clean (110) surface of tungsten in comparison with amorphous SiO$_2$ bearing 4.1 OH per square nanometer, initial uptake of (cyclopentadienyl)tris(dimethylamido)hafnium after the inhibitor benzenethiol (100 Pa; a full layer wherever it stays), precursor at 10 Pa
functional: transition-state theory on optB88-vdW//r2SCAN+rVV10 (no better than guessing on published processes)
remark: r2SCAN+rVV10 missed its lab check on sticking probabilities; first steps on ideal surfaces, not a film's selectivity; one patch of a glass that a learned potential made; the slab has a lower form; this approach missed its lab check on selectivity; uptake on W(110) is rough
log10[uptake rate on W(110) / uptake rate on SiO$_2$] at 150 °C: -6.1
log10[uptake rate on W(110) / uptake rate on SiO$_2$] at 250 °C: -7.0
log10[uptake rate on W(110) / uptake rate on SiO$_2$] at 350 °C: -7.6